Simulation summary

When HfPd12In3 (P4/mmm) is calculated with DFT-r2SCAN, the lattice parameter along the a axis is 3.986 Å and the c lattice constant is 16.06 Å.